Formula; System; Theory; Remark; E(+1/0) − EV, with EV of Ge [eV]
regular Ge-Ge bond with added NH near the interface of nitrided GeO2 on Ge(001); Ge side of interface 2, d = 1.1 Å; r2SCAN; "one site in one model; one charge is only metastable; a lower structure may be missing; the defect moves or rebonds away from this site; a nearby site is lower; a lower state of another sort isn't counted; the same calculation in HSE06 missed its lab check"; -1.06